Simulation summary

| Compound | Case | Functional | Remark | Relative energy (vs. this slab's lowest-energy structure found) [meV per cation] |
|---|---|---|---|---|
| free-standing (100) slab of nonpolar orthorhombic (Pbcn) ZrO$_{2}$ with 6 cation layers | hkl for a 5.0 × 5.6 × 5.2 Å cell, ε$_{biax}$ = +1.5%, bare | r2SCAN+rVV10 | not checked against measurements; the Pbcn crystal isn't quite a minimum; it may have no barrier to the lower form; only metastable | 84 |